Simulation summary

* PtMo₂Ti₃ (P4/mmm): DFT (r2SCAN) lowest optical phonon at the zone centre (negative if imaginary) 66.09 cm⁻¹
* NbTaAsP (Pc), +1.5% biaxial strain in the (010) plane: Hartree-Fock energy relative to the unstrained cell 9.963 meV/atom, mean in-plane stress, positive in tension 6.033 GPa
* Cs2KZrOH5 (I4mm): hybrid DFT (HSE06) (remark: without LO-TO splitting) highest zone-center phonon frequency 1453 cm-1
* Au2GeSb (R3m): rev-vdW-DF2 formation energy 0.02 eV/atom
* ScNa₂O₆I (R3̄): MACE-MPA-0 (machine-learned potential) formation energy -1.82 eV/atom
* ZnMg₃O₄ (P4̄3m): DFT (LDA) volume 11.4 Å³/atom
* CaSr₂Te₃ (P3̄m1): DFT (LDA) mean electron effective mass 0.33 m_e
* Nb3Sb (Pm-3n), at 8 GPa: OFR2 calculated band gap 0.00 eV; vs observed: Nb3Sb (A15, Pm-3n) at ambient pressure: band gap = 0 eV (a metal, no gap)
* Al₂InNP₂ (Imm2): AM05 volume 18.4 Å³/atom
* YCaNaF₆ (P3): DFT (r2SCAN) shear modulus (Hill average) 48.84 GPa, Young's modulus (Hill average) 123.8 GPa, elastic constant C11 147.3 GPa, elastic constant C12 54.47 GPa, elastic constant C13 59.45 GPa
* Cd₂STe (P3m1): DFT-PBEsol (remark: without LO-TO splitting) highest zone-center phonon frequency 258 cm-1
* Al₅W (R32), +1.2% uniaxial strain along [1-100]: hybrid DFT (HSE06) volume 15.3 Å³/atom